Computed values

Compound & System & Method & Result \\
\hline
the transition state of the gas-phase ligand exchange Si(CH3)4 + GeH4 → SiH(CH3)3 + GeH3CH3 & singlet path & ωB97X-D3(BJ) & magnitude of ν$_{imag}$ 444 cm-1; silicon–germanium interatomic distance for the additional bond joining the reactants 2.72 angstrom; Mayer bond order of the additional Si–Ge bond between the two reactants 0.32; sum of Hirshfeld charges on the atoms of the first reactant -0.07 e \\
the transition state of the gas-phase ligand exchange Rh(CH2CHCH2)(CO)2 + SiCl(CH3)3 → RhCl(CO)2 + Si(CH2CHCH2)(CH3)3 & singlet path, step 2 of 2 & ωB97X-D3(BJ) & magnitude of ν$_{imag}$ 155 cm-1; rhodium–silicon interatomic distance for the additional bond joining the reactants 2.62 angstrom; Mayer bond order of the additional Rh–Si bond between the two reactants 0.36; sum of Hirshfeld charges on the atoms of the first reactant 0.28 e \\
TS of the ligand exchange In(CH$_3$)$_3$(g) + GeH$_4$(g) → InH(CH$_3$)$_2$(g) + GeH$_3$CH$_3$(g) & singlet path & ωB97X-D3(BJ) & magnitude of ν$_{imag}$ 445 cm-1; indium–germanium interatomic distance for the additional bond joining the reactants 2.88 angstrom; Mayer bond order of the additional In–Ge bond between the two reactants 0.29; sum of Hirshfeld charges on the atoms of the first reactant 0.04 e \\
transition state of the gas-phase protolysis Ti(N(CH3)2)2Cl2 + N2H4 → Ti(N(CH3)2)2(NH2NH)Cl + HCl & singlet path, step 1 of 2 & ωB97X-D3(BJ) & magnitude of ν$_{imag}$ 72 cm-1; chlorine–hydrogen interatomic distance for the additional bond joining the reactants 2.11 angstrom; Mayer bond order of the additional Cl–H bond between the two reactants 0.20; sum of Hirshfeld charges on the atoms of the first reactant -0.35 e \\
the transition state of the gas-phase oxidative addition Rh(Me-amd)(CO)2 + SiH2Cl2 → Rh(Me-amd)(SiH2Cl)Cl(CO)2 & singlet path; Me-amd: N,N'-dimethylacetamidinate & ωB97X-D3(BJ) & magnitude of ν$_{imag}$ 126 cm-1; sum of Hirshfeld charges on the atoms of the first reactant 0.24 e \\
TS of the protolysis IrClF5(g) + HCl(g) → IrCl2F4(g) + HF(g) & quartet path, step 2 of 2 & ωB97X-D3(BJ) & magnitude of ν$_{imag}$ 109 cm-1; sum of Hirshfeld charges on the atoms of the first reactant -0.23 e; spin density summed over the first reactant's atoms 2.07 \\
transition state of the gas-phase oxidative addition Pt(CH3)2(cod) + HBr → PtH(CH3)2(cod)Br & singlet path; cod: 1,5-cyclooctadiene & ωB97X-D3(BJ) & magnitude of ν$_{imag}$ 417 cm-1; sum of Hirshfeld charges on the atoms of the first reactant 0.20 e \\
transition state of the gas-phase abstraction W((CH3)3CN)2(N(CH3)2)2 + H → W(CH3C(CH2)(CH3)N)((CH3)3CN)(N(CH3)2)2 + H2 & doublet path & ωB97X-D3(BJ) & magnitude of ν$_{imag}$ 1327 cm-1; sum of Hirshfeld charges on the atoms of the first reactant 0.04 e; spin density summed over the first reactant's atoms 0.63 \\
TS of the ligand exchange Ti(CH$_3$)Cl$_3$(g) + SiH(CH$_3$)$_3$(g) → TiHCl$_3$(g) + Si(CH$_3$)$_4$(g) & singlet path & ωB97X-D3(BJ) & magnitude of ν$_{imag}$ 209 cm-1; titanium–silicon interatomic distance for the additional bond joining the reactants 2.73 angstrom; Mayer bond order of the additional Ti–Si bond between the two reactants 0.41; sum of Hirshfeld charges on the atoms of the first reactant -0.16 e \\
gas-phase protonolysis TS for WCl$_5$ + CH$_3$C(O)OH → W(CH$_3$C(O)O)Cl$_4$ + HCl & doublet path & ωB97X-D3(BJ) & magnitude of ν$_{imag}$ 143 cm-1; sum of Hirshfeld charges on the atoms of the first reactant -0.07 e; spin density summed over the first reactant's atoms 1.01 \\
transition state of the gas-phase reaction MoO2(acac)2 + SiH(NH2)3 → MoH(O)(OSi(NH2)3)(acac)2 & singlet path; second reactant: a molecular model of a hydride on nitride; surface modeled: silicon nitride; acac: acetylacetonate & ωB97X-D3(BJ) & magnitude of ν$_{imag}$ 179 cm-1; molybdenum–silicon interatomic distance for the additional bond joining the reactants 2.89 angstrom; Mayer bond order of the additional Mo–Si bond between the two reactants 0.25; sum of Hirshfeld charges on the atoms of the first reactant 0.00 e \\
the transition state of the gas-phase addition MoO2Cl2 + SiH3N(CH3)2 → MoO(N(CH3)2)(SiH3O)Cl2 & singlet path & ωB97X-D3(BJ) & magnitude of ν$_{imag}$ 185 cm-1; sum of Hirshfeld charges on the atoms of the first reactant -0.02 e \\
transition state of the gas-phase ligand exchange SiH(N(CH3)2)3 + GeH4 → SiH2(N(CH3)2)2 + GeH3N(CH3)2 & singlet path & ωB97X-D3(BJ) & magnitude of ν$_{imag}$ 323 cm-1; sum of Hirshfeld charges on the atoms of the first reactant 0.03 e \\
the transition state of the gas-phase protolysis TiCl4 + CH3CH2OH → Ti(CH3CH2O)Cl3 + HCl & singlet path & ωB97X-D3(BJ) & magnitude of ν$_{imag}$ 856 cm-1; sum of Hirshfeld charges on the atoms of the first reactant -0.11 e \\
transition state of the gas-phase protolysis TaH3Cp2 + CH3OH → TaH3(CH3O)Cp + CpH & singlet path & ωB97X-D3(BJ) & magnitude of ν$_{imag}$ 1048 cm-1; sum of Hirshfeld charges on the atoms of the first reactant -0.04 e \\
TS of the protolysis W(OH)3Cl3(g) + H2O(g) → W(OH)4Cl2(g) + HCl(g) & on the singlet surface & ωB97X-D3(BJ) & magnitude of ν$_{imag}$ 500 cm-1; sum of Hirshfeld charges on the atoms of the first reactant 0.01 e \\